DFT results

Q: What does DFT (PBEsol) give for ordered Ga0.8Al0.2 (space group C2/m, no. 12)?
A: The near-Fermi-level density of states (DOS, window half-width ≈ 0.2 eV) is 0.395 states/eV per atom, the Drude plasma energy ħω_p averaged over directions is 11.51 eV and the orientationally averaged ρλ figure of merit is 5.726 10⁻¹⁶ Ω m².

Q: What does LDA (VWN)+SOC give for Zr4PdPt (space group P4/mmm, no. 123)?
A: The near-Fermi-level density of states (DOS, window half-width ≈ 0.2 eV) is 0.625 states/eV per atom.

Q: What does r2SCAN meta-GGA give for Y2PtCuAl4 (space group Amm2)?
A: The near-Fermi-level density of states (DOS, window half-width ≈ 0.2 eV) is 0.246 states/eV per atom.

Task: estimate the DFT (PBEsol) result for HfSnSi2CGe3 (space group Cm, no. 8).
Answer: near-Fermi-level density of states (DOS, window half-width ≈ 0.2 eV) 0.253 states/eV per atom

Task: estimate the HSE06 hybrid DFT result for MgNi2In (space group P4/mmm).
Answer: near-Fermi-level density of states (DOS, window half-width ≈ 0.2 eV) 0.342 states/eV per atom, mean Fermi velocity ⟨v_F⟩ 7.874 10⁵ m/s, VRH shear modulus G 42.16 GPa, Young's modulus E in the Hill approximation 112.7 GPa, C11 198.2 GPa and C12 40.48 GPa

Q: What does HSE06 hybrid DFT give for Pb2TiNbO6 (space group P4/mmm)?
A: The near-Fermi-level density of states (DOS, window half-width ≈ 0.2 eV) is 0.203 states/eV per atom.

Q: What does rev-vdW-DF2 give for TaNiIr2 (space group I-4m2, no. 119)?
A: The near-Fermi-level density of states (DOS, window half-width ≈ 0.2 eV) is 1.230 states/eV per atom and the mean Fermi velocity ⟨v_F⟩ is 1.975 10⁵ m/s.

Task: estimate the DFT (PBEsol) result for Ti3NbC2N2 (space group P4mm, no. 99) (fixed Ti3VC2N2 cell).
Answer: near-Fermi-level density of states (DOS, window half-width ≈ 0.2 eV) 0.355 states/eV per atom

Task: estimate the TASK result for BaMgSiSn2 (space group I-4m2, no. 119).
Answer: near-Fermi-level density of states (DOS, window half-width ≈ 0.2 eV) 0.221 states/eV per atom

Q: What does optB88-vdW give for LaZr2Ir2 (space group I4/mmm) (at 3 GPa)?
A: The near-Fermi-level density of states (DOS, window half-width ≈ 0.2 eV) is 0.742 states/eV per atom.

Task: estimate the r2SCAN-L result for CoAlSi (space group P21/m, no. 11).
Answer: near-Fermi-level density of states (DOS, window half-width ≈ 0.2 eV) 0.485 states/eV per atom

Task: estimate the DFT-LDA result for hexagonal Sb2Te (space group P-3m1) (-0.8% uniaxial strain along [1-100]).
Answer: near-Fermi-level density of states (DOS, window half-width ≈ 0.2 eV) 0.095 states/eV per atom, strain energy per atom 0.319 meV/atom and uniaxial stress (+ tensile, − compressive) -0.407 GPa

Q: What does rSCAN give for Ta2C (space group P-31m, no. 162)?
A: The near-Fermi-level density of states (DOS, window half-width ≈ 0.2 eV) is 0.328 states/eV per atom.

Task: estimate the DFT (PBEsol) result for CaLaPd2As2 (space group P-3m1, no. 164).
Answer: near-Fermi-level density of states (DOS, window half-width ≈ 0.2 eV) 0.313 states/eV per atom, VRH shear modulus G 36.90 GPa, Young's modulus E in the Hill approximation 96.87 GPa, C11 180.0 GPa, C12 105.7 GPa and C13 43.55 GPa

Task: estimate the LAK result for L12 TiPt3 (space group Pm-3m) (-2% uniaxial strain along [111]).
Answer: near-Fermi-level density of states (DOS, window half-width ≈ 0.2 eV) 0.348 states/eV per atom, mean Fermi velocity ⟨v_F⟩ 2.751 10⁵ m/s, strain energy per atom 6.455 meV/atom and uniaxial stress (+ tensile, − compressive) -6.645 GPa

Task: estimate the r2SCAN meta-GGA result for ordered Ti2Se0.5S0.5 (space group P-6m2, no. 187) (remark: doubtful: the average over energy may be far from the value at the Fermi level itself, and can even change the other way).
Answer: near-Fermi-level density of states (DOS, window half-width ≈ 0.2 eV) 0.633 states/eV per atom

Task: estimate the DFT (PBEsol) result for ScNbCo4 (space group F-43m, no. 216) (biaxially strained by +1% in the (110) plane).
Answer: near-Fermi-level density of states (DOS, window half-width ≈ 0.2 eV) 1.299 states/eV per atom, strain energy per atom 3.105 meV/atom and average in-plane stress (tensile positive) 3.843 GPa

Task: estimate the r2SCAN+SOC result for Y2HfTi3Ir4 (space group C222).
Answer: near-Fermi-level density of states (DOS, window half-width ≈ 0.2 eV) 0.895 states/eV per atom

Q: What does HSE12 give for C49 HfSi2?
A: The near-Fermi-level density of states (DOS, window half-width ≈ 0.2 eV) is 0.219 states/eV per atom.

Task: estimate the MGGAC result for ordered W0.75Mo0.25N (space group P3m1, no. 156).
Answer: near-Fermi-level density of states (DOS, window half-width ≈ 0.2 eV) 0.607 states/eV per atom

Task: estimate the HSE06 hybrid DFT result for RuW3CN3 (space group P-6m2, no. 187) (fixed NbW3CN3 cell).
Answer: near-Fermi-level density of states (DOS, window half-width ≈ 0.2 eV) 0.462 states/eV per atom

Q: What does DFT-LDA give for K6Hg3O (space group C2/m, no. 12) (at p = 1 GPa)?
A: The near-Fermi-level density of states (DOS, window half-width ≈ 0.2 eV) is 0.546 states/eV per atom.

Task: estimate the HSE06 hybrid DFT result for Co7Al (space group Fm-3m).
Answer: near-Fermi-level density of states (DOS, window half-width ≈ 0.2 eV) 0.351 states/eV per atom, spin polarisation in the vicinity of the Fermi level -33.63 % and maximum local spin moment 1.768 μB

Q: What does DFT-LDA give for Ni3Sn (space group I4/mmm, no. 139)?
A: The near-Fermi-level density of states (DOS, window half-width ≈ 0.2 eV) is 0.629 states/eV per atom and the mean Fermi velocity ⟨v_F⟩ is 4.072 10⁵ m/s.